Simulation summary

## ZrGe2C3 (space group Imm2), on the lattice of ZrSi2C3
HSE06 results
calculated smallest valence-to-conduction band gap at the same k-point: 1.372 eV